Simulation summary

DFT (r2SCAN) gives MoTa₂Hf (space group Immm) a theoretical energy band gap of 0.00 eV.

hybrid DFT (HSE06) gives KPaGeO5 (space group C2/c) a theoretical energy band gap of 5.31 eV.

r²SCAN+U predicts that Ce₂Cl₅F₂ (space group Cmmm) has a theoretical energy band gap of 0.06 eV.

r²SCAN+rVV10 gives C₁₁H₈AgN₅O₃ (space group P1̄) a theoretical energy band gap of 2.21 eV.

hybrid DFT (HSE06) predicts that CsPuO₅C (space group P6₃/mmc) has a theoretical energy band gap of 4.53 eV.

DFT (r2SCAN) gives AlGaBa (space group P4/nmm) a theoretical energy band gap of 0.00 eV.

DFT (r2SCAN) gives Ag₄SiO₄ (space group P4₂/n) a theoretical energy band gap of 0.97 eV.

hybrid DFT (HSE06) gives PuCuRbTeSe₂ (space group P2₁/m) a theoretical energy band gap of 0.00 eV.

hybrid DFT (HSE06) predicts that K2Pb2USe6 (space group C2/m) has a theoretical energy band gap of 1.71 eV.

hybrid DFT (HSE06) gives AuCuPt₄Co₂ (space group P4mm) a theoretical energy band gap of 0.00 eV.

DFT (r2SCAN) gives Sn₃Rh (space group Cmce) a theoretical energy band gap of 0.00 eV.

hybrid DFT (HSE06) predicts that Ra2InRuO6 (space group Fm-3m) has a theoretical energy band gap of 2.48 eV.

r²SCAN+rVV10 predicts that CuYCaTe₃ (space group P2₁/m) has a theoretical energy band gap of 0.58 eV.

hybrid DFT (HSE06) predicts that ScYBr₃ (space group C2/m) has a theoretical energy band gap of 1.06 eV.

hybrid DFT (HSE06) gives TiInCuSe₃ (space group Cmcm) a theoretical energy band gap of 0.21 eV.

hybrid DFT (HSE06) predicts that ZnSr₂O₂BrCl (space group I4mm) has a theoretical energy band gap of 3.25 eV.

DFT (r2SCAN) predicts that LiSrAlF6 (space group P-31c) has a theoretical energy band gap of 8.35 eV. Measurements on it find an optical gap of 10.4 eV (optical absorption edge).

hybrid DFT (HSE06) gives Bi₂AlLiRb₂ (space group Ibam) a theoretical energy band gap of 1.15 eV.

DFT (r2SCAN) predicts that LaYCu2O2S2 (space group P4mm) has a theoretical energy band gap of 1.93 eV.

hybrid DFT (HSE06) predicts that InBi₃Te₄ (space group I4/mmm) has a theoretical energy band gap of 0.00 eV.

r²SCAN+U predicts that CsCrW2O8 (space group P-3m1) has a theoretical energy band gap of 3.38 eV.

hybrid DFT (HSE06) predicts that LiSr₂C₃H (space group P4/mbm) has a theoretical energy band gap of 1.95 eV.

r²SCAN+rVV10 gives Cs2PdI2Br4 (space group I4/mmm) a theoretical energy band gap of 0.64 eV.

hybrid DFT (HSE06) predicts that RaSeS₂ (space group P4̄2₁m) has a theoretical energy band gap of 2.32 eV.